DFT results

clean c-TaN(100) with a distorted structure, surface Ta atom (bonded to 5 N, and to N of the adsorbate; 0.6 Å below the adsorbate-free surface's top heavy atom) beside intact adsorbed SiMe3(NMe2), adsorbed at an areal density of 0.65/nm² / PBEsol ΔSCF on r2SCAN+rVV10 geometries (remark: its lab check passed, but had no case like this; the thin slab distorts; the surface is metastable, as it has a lower form; the slab is probably too thin, so it may be 0.4 eV off; its calibration, in a metal, may not carry over; at best metastable, as a reacted form is lower) / Ta 4f7/2 BE (vs. EF, one-point calibration to experiment): 23.86 eV